Calculated properties

## orthorhombic MoOS3W [Imm2, #44]
r²SCAN results
volume: 16.7 Å³ per atom

## 2H-GeSi
GGA-PBEsol results
remark: doubtful: it includes the strain energy of another functional's geometry
energy relative to the P21 structure: 14.28 meV/atom

## rhombohedral Al3CdGaO8Zn [R3m, #160], +0.75% biaxial strain in the (0001) plane
DFT-LDA results
mean electron effective mass: 0.30 electron masses

## o-HfO2 [Pca2_1, #29], +1.2% biaxial strain in the (001) plane
GGA-PBEsol results
hole mass (harmonic mean over directions): 1.843 m_e
mean in-plane stress, positive in tension: 5.575 GPa